Computed values

With RPA@r2SCAN, we obtain for Mo2GaC (P-6m2) an energy relative to the R3m structure of 49.18 meV/atom.